| Compound | Case | Theory | Remark | Result |
|---|---|---|---|---|
| α-cristobalite SiO2(101) with 4.9 single silanols per nm² | reaction O-SiMe2(NMe2)* + H → O-SiMe2(NMeCH2)* + H2 (hydrogen abstraction by a radical; following O-H* + SiMe2(NMe2)2 → O-SiMe2(NMe2)* + HNMe2; the grafted Si is bonded to one O of the surface), 1.63 nm² cell | transition-state theory on RPBE//r2SCAN+rVV10 | not checked against measurements | log10 r (r in s⁻¹ per free site), from the gas phase at 1 Torr and 100 °C 5.4; log10 r (r in s⁻¹ per free site), from the gas phase at 1 Torr and 200 °C 5.4; log10 r (r in s⁻¹ per free site), from the gas phase at 1 Torr and 300 °C 5.4; log10 r (r in s⁻¹ per free site), from the gas phase at 1 Torr and 400 °C 5.4 |
| Si(001)-2x1:Cl | reaction SiCl2(g) + Cl* → SiCl3* (insertion in a surface bond) at a surface Si atom, 2.36 nm² slab cell | transition-state theory on RPBE//r2SCAN+rVV10 | not checked against measurements | log10 r (r in s⁻¹ per free site), from the gas phase at 1 Torr and 400 °C -7.0; log10 r (r in s⁻¹ per free site), from the gas phase at 1 Torr and 600 °C -5.1; log10 r (r in s⁻¹ per free site), from the gas phase at 1 Torr and 800 °C -3.8; log10 r (r in s⁻¹ per free site), from the gas phase at 1 Torr and 1000 °C -2.9 |
| otherwise H-terminated Si(001)-(2×1) | reaction SiH2Cl2(g) → SiHCl2* + H* (dissociative adsorption) at the two atoms of one dimer (bare Ge and bare Ge), 2.36 nm² slab cell | transition-state theory on rev-vdW-DF2//r2SCAN+rVV10 | r2SCAN+rVV10 missed its lab check on barriers | log10 r (r in s⁻¹ per free site), from the gas phase at 1 Torr and 400 °C -0.4; log10 r (r in s⁻¹ per free site), from the gas phase at 1 Torr and 600 °C 0.0; log10 r (r in s⁻¹ per free site), from the gas phase at 1 Torr and 800 °C 0.3; log10 r (r in s⁻¹ per free site), from the gas phase at 1 Torr and 1000 °C 0.6; log10 k (s⁻¹) for barrier crossing from the adsorbed state, 400 °C 7.9; log10 k (s⁻¹) for barrier crossing from the adsorbed state, 600 °C 8.8 |